1. amorphous Ga-Zn oxide (Ga:Zn = 1:1), O atom (neighbours Ga at 1.86 Å (which has 4 O), Ga at 1.94 Å (3 O), Zn at 1.94 Å (4 O); 3.08 Å from the defect) at an O vacancy (charge 0; the missing O was bonded to 1 Ga and 2 Zn; nearest metals Ga at 1.4 Å, Zn at 1.6 Å, Zn at 2.2 Å, Ga at 3.1 Å and Ga at 3.5 Å): r2SCAN with a full core hole (remark: such values missed their lab check; a learned potential made the glass) chemical shift of the O K absorption edge onset vs. the same atom with the defect absent -0.78 eV, O K-edge absorption centroid shift relative to the same atom without the defect -0.09 eV